{"formula": "cubic gallium phosphide", "case": "(110) face, t_film = 3.8 Å", "xc": "LDA", "remark": "doubtful: it includes the strain energy of another functional's geometry", "surface energy per unit area [J/m2]": 0.8, "experiment": "surface energy = 1.5 J/m² (single crystal, (110) face, indentation bend fracture)"}
{"formula": "TaPt3", "sg": "Pmmn", "case": "(100) surface, 6.8 Å film", "xc": "PBEsol", "surface energy per unit area [J/m2]": 2.1}
{"formula": "TaNbSb2", "sg": "Imm2, #44", "case": "(010) face, t_film = 3.7 Å", "xc": "PET-OMat-S+D3(BJ) (machine-learned potential)", "surface energy per unit area [J/m2]": 1.7}
{"formula": "AlB2N2P", "sg": "Imm2, #44", "case": "(100) face, t_film = 5.3 Å", "xc": "r2SCAN", "remark": "doubtful: it includes the strain energy of another functional's geometry", "surface energy per unit area [J/m2]": 0.5}
{"formula": "hcp cobalt", "sg": "P63/mmc, #194", "case": "(0001) face, t_film = 4.0 Å", "xc": "LDA", "remark": "doubtful: it includes the strain energy of another functional's geometry", "surface energy per unit area [J/m2]": 3.6, "experiment": "Co (β (HCP), P63/mmc): mean surface energy = 2.1 J/m²"}
{"formula": "HfTiO4", "sg": "Pmn21", "case": "(100) surface, 5.9 Å film", "xc": "PBE", "surface energy per unit area [J/m2]": 0.3}
{"formula": "Pt2GeSi", "sg": "Pmn21, #31", "case": "(100) face, t_film = 3.6 Å", "xc": "PET-OMAD-S (machine-learned potential)", "surface energy per unit area [J/m2]": 1.2}
{"formula": "zirconium cobalt hydride", "sg": "Cmcm, #63", "case": "(010) face, t_film = 15.4 Å", "xc": "PBEsol", "surface energy per unit area [J/m2]": 2.5}
{"formula": "InGaN2", "sg": "R-3m, #166", "case": "(11-20) face, t_film = 6.3 Å", "xc": "r2SCAN", "surface energy per unit area [J/m2]": 1.5}
{"formula": "scandium oxide", "sg": "R3m, #160", "case": "(11-20) face, t_film = 8.5 Å", "xc": "SevenNet-l3i5+D3(BJ) (machine-learned potential)", "surface energy per unit area [J/m2]": 1.0}
{"formula": "V2MnCoSb2", "sg": "R3m, #160", "case": "(11-20) face, t_film = 6.2 Å", "xc": "PET-OMat-S (machine-learned potential)", "surface energy per unit area [J/m2]": 1.5}
{"formula": "RuNiSi4", "sg": "C2/m", "case": "(100) surface, 12.5 Å film", "xc": "MACE-MPA-0 (machine-learned potential)", "surface energy per unit area [J/m2]": 1.2}